When CsMg4SbP2 (space group P4/mmm) is calculated with r2SCAN+rVV10, the nearest neighbours (Mg–P) is 2.55 Å, the nearest neighbours (Mg–Sb) is 2.91 Å and the nearest neighbours (Cs–P) is 3.95 Å.
When VTi (space group Pm, #6) is calculated with r²SCAN, the mean Bader basin volume (Ti) is 14.3 Å³ and the mean Bader basin volume (V) is 17.6 Å³.
When FeLiKCl$_{5}$ (space group C2/c, #15) is calculated with r2SCAN+U+rVV10, the largest spin moment within a sphere is 3.90 μB.
When InZnAg$_{2}$Sc$_{4}$ (space group R-3m, #166) is calculated with r²SCAN, the formation energy is -0.37 eV/atom.